Calculated properties

Q: What does harmonic transition-state theory on optB88-vdW//rev-vdW-DF2 give for the reaction Rh(CH2CHCHCH2)(Cp)* + O* → Rh(CH2CHCCH2)(Cp)* + OH* on Rh(211) (remark: the same calculation in rev-vdW-DF2 missed its lab check on barriers)?
A: The log10 of the forward reaction rate per site in s⁻¹ at unit coverages and 200 °C is -0.2, the log10 of the forward reaction rate per site in s⁻¹ at unit coverages and 300 °C is 2.0, the log10 of the forward reaction rate per site in s⁻¹ at unit coverages and 400 °C is 3.5 and the 300 °C reverse rate constant per site at unit coverages, log10(k/s⁻¹) is -4.3.